crystal	space group	case	method	remark	result
α-Al2O3	R-3c	Ca on Al's site next to a vacancy of Al	HSE06 hybrid DFT	Ca_Al–v_Al(-4) may not be converged; Ca_Al–v_Al can rearrange into a lower defect; shallow levels aren't counted	lowest stable q -4 e
InCd2AgSe4	I-42m	silver vacancy (VAg)	HSE06 hybrid DFT	-	transition level ε(-/0) measured from the VBM 0.07 eV; transition level ε(-/0) measured down from the CBM 1.13 eV